DFT results

crystal; symmetry; functional; harmonic average of the effective mass of holes over crystal directions [m0]; experiment
zinc blende copper monochloride; -; DFT (PBEsol); 0.696; hole mass = 2 m_e
rhombohedral KLaO2; No. 166; DFT (PBE); 1.567; -